Calculated properties

formula	case	functional	remark	segregation energy from substitutional solution in bulk iridium (negative when the solute is bound) [eV]
Al solute atom in the Σ9 (221)/[1-10] symmetric tilt GB of face-centred cubic Ir	substituting for Ir 1.7 Å from the boundary plane, one solute atom per 0.89 nm²	r2SCAN meta-GGA	this method missed its lab check	0.08